Calculated properties

With rev-vdW-DF2, we obtain for the reaction Ni(CO)3* → Ni(CO)2* + CO* on Al-terminated Ni2Al3(10-11) a d(Ni–C) at the transition state for the bond being cleaved of 2.67 Å, an imaginary frequency of the transition state (magnitude, rigid slab) of 115 cm^-1, a net charge on the adsorbate at the saddle point (Bader partitioning) of -3.63 e and a change in forward activation energy on including zero-point energy of -0.02 eV.
With r2SCAN, we obtain for one impact of a neutral 25 eV Ar atom on AlN(0001):NH2(0.75 ML)+NH3(0.25 ML) on top Al atoms (θ = 0°, aim point 0.1 Å from the topmost Al atom, impact parameters 0.75 Å to H at 0.6 Å above the top and 0.90 Å to H at 0.5 Å above the top, T = 0 K, at peak force on the projectile) (remark: not checked against measurements; one trajectory, not a mean) a potential energy relative to the slab at rest and the projectile at infinity of 8.46 eV.
Calculations on a pair made of a lanthanum dopant on a hafnium site and a tantalum dopant on a hafnium site in HfZrO4 (space group Pc) (polar orthorhombic phase, Hf and Zr in alternate (001) planes, charge +1, spin 1/2, about C1 symmetry, nucleus: Zr with 7 O at 2.01 to 2.33 Å, 2.1 Å from the atom with the most spin) with HSE06 (remark: a lower, rearranged state exists) yield a quadrupole interaction constant eQV_zz/h for zirconium-91 of -19.5 MHz, a nuclear quadrupole coupling asymmetry η of 0.40, a spin-up minus spin-down electron count in the atom's Voronoi cell of -0.013 electrons, a s-projected spin magnetization within the atom's PAW sphere of -0.003 electrons and a d-orbital spin population in the atom's PAW sphere of -0.010 electrons.
Calculations on Re_1 on Rh(110) with PBEsol yield a d_min(adatom–Rh) at the saddle point of the lowest-energy hopping path of 2.31 Å, an adatom z coordinate at the saddle point of the easiest hop, with the clean surface's topmost atom at z = 0 of 0.76 Å, a Bader charge at the transition state for the most favourable hop of 0.39 e and an absolute value of the Hirshfeld-projected spin moment on the adatom, easiest-hop TS of 0.00 μ_B.
With HSE06, we obtain for a pair made of a sulfur dopant on an oxygen site and fluorine at an interstitial site in m-HfO2 (charge 0, spin 1/2, on the O site with 3 Hf at a mean 2.08 Å, about C1 symmetry, nucleus: Hf with 7 O at 2.10 to 2.25 Å and 1 S at 2.55 Å, 2.55 Å from the atom with the most spin) (remark: this charge is never the stable one; the isotropic part lacks core polarization) a ¹⁷⁷Hf principal hyperfine coupling constant (smallest in magnitude) of -10.2 MHz, a hafnium-177 hyperfine interaction tensor eigenvalue with the middle absolute value of -11.5 MHz and a hafnium-177 hyperfine interaction tensor eigenvalue farthest from zero of -12.4 MHz.
Calculations on the surface reaction CH2CCHC_ads → CH2CCC_ads + H_ads on CoSi2(110), Co/Si termination with harmonic transition-state theory on rev-vdW-DF2 (remark: this method missed its lab check on barriers) yield a 200 °C forward rate constant, log10(k/s⁻¹) of 3.8, a 300 °C forward rate constant, log10(k/s⁻¹) of 5.5, a 400 °C forward rate constant, log10(k/s⁻¹) of 6.7 and a log10 of the site-normalized backward rate constant in s⁻¹ at unit coverages, 300 °C of 8.8.
Calculations on the first transition state in the aqueous oxidation of the Si-Si bond of Si(SiH3)(OH)2-SiH3 (a cluster model of silicon) by H2O2 (2 further explicit waters, etchant at 1 mol/L, multistep oxidation; at this point: Si-O forms and 2 H transfers) with B3LYP-D4/C-PCM yield a d(Si–Si) for the bond to the leaving group of 2.363 Å, an absolute value of the imaginary frequency of 508 cm^-1, a length of the partially formed Si-O bond of 1.875 Å and an angle θ between the incipient bond and the bond to the leaving group (LG) of 91 degrees.
Calculations on the band of the antisymmetric deformation of CH3 bonded to N (12 modes per cell) at the reacting site after the step Zr-O-H* + Hf(NMe2)4 → Zr-O-Hf(NMe2)3* + HNMe2 (earlier: ZrCl4 binds at O-H and loses Cl as HCl, then H2O replaces the grafted group's Cl with OH, releasing HCl (three times)) on (101)-oriented alpha-cristobalite SiO2 with 4.9 Q3 Si-OH surface sites per nm² (computational cell 1.6 nm² in area) with r2SCAN+rVV10 (remark: not checked against measurements; the product may have lower forms) yield an I_IR per cell (E ⊥ surface) of 34 km/mol.
Calculations on the gas-phase ligand transfer Ru(CH2CHCH2)2(1,5-cod) + Si2H6 → RuH(CH2CHCH2)(1,5-cod) + CH2CHCH2SiH2SiH3 (cod: 1,5-cyclooctadiene) with transition-state theory with Eckart tunneling on PBE0-D3(BJ)//ωB97X-D3(BJ) (remark: not checked against measurements) yield a log₁₀ of the rate coefficient in cm³ molecule⁻¹ s⁻¹ at 100 °C in the high-pressure limit of -28.4, a log₁₀ of the rate coefficient in cm³ molecule⁻¹ s⁻¹ at 200 °C in the high-pressure limit of -25.5, a log₁₀ of the rate coefficient in cm³ molecule⁻¹ s⁻¹ at 300 °C in the high-pressure limit of -23.5 and a log₁₀ of the rate coefficient in cm³ molecule⁻¹ s⁻¹ at 400 °C in the high-pressure limit of -22.2.
With r2SCAN, we obtain for carbon at an interstitial site in sinoite (Si2N2O) (lowest-energy structure on the migration pathway) (remark: a rival form or path lies close; not checked against measurements) a min eig(P_ij), elastic dipole tensor, q = -2, E_F − E_VBM = 0 (positive for expansion) of 5.7 eV, a middle eigenvalue of the elastic dipole tensor, charge state -2, E_F at the valence band maximum (positive for lattice expansion) of 12.9 eV and an elastic dipole tensor, max. principal value (q = -2, E_F at VBM, > 0 for expansion) of 18.0 eV.
With r2SCAN on r2SCAN+rVV10 geometries, we obtain for a surface Si atom (bonded to 4 N; 0.5 Å below the adsorbate-free surface's top heavy atom) beside reacted CHF3 (split into CHF (on N) and 2 × F (on Si)) on bare (0001) β-Si3N4 (areal coverage of 0.67 per square nanometer) (remark: the surface is metastable, as it has a lower form; other products may be lower; less sure, as electrons probably drifted into a level that the hole pulls down) a Bader atomic charge q(Si) in the core-hole final state, hole charge counted of 2.45 e.
With HSE06, we obtain for a pair made of a hafnium dopant on an aluminum site and an yttrium dopant on an aluminum site in α-Al2O3 (ground-state configuration in each charge state) (remark: its two charges lie on unlike sites or axes; not checked against measurements) an E(0/-) - E_VBM of 7.43 eV, a pressure coefficient of the (0/-1) transition level relative to the valence band maximum of 23 meV/GPa and a pressure coefficient of the depth of the (0/-1) charge transition level below the conduction band edge of 28 meV/GPa.